Simulation summary

| Formula | Case | Theory | Remark | ⁶⁷Zn quadrupolar coupling constant C_Q [MHz] |
|---|---|---|---|---|
| amorphous InGaZnO4 generated with a cooling rate of 270 K/ps | Zn atom (bonded to 4 O; 2.46 Å from the defect) at interstitial H (charge -1; as a hydroxyl; nearest metals Zn at 2.5 Å, In at 2.7 Å, Ga at 2.9 Å, In at 3.0 Å and In at 3.0 Å) | HSE06 on r²SCAN geometries | such values missed their lab check; a learned potential made the glass; it may ionize in a larger cell; metals trap two of the electrons, and in HSE06 such forms are almost never as stable as charge +1 | -20.8 |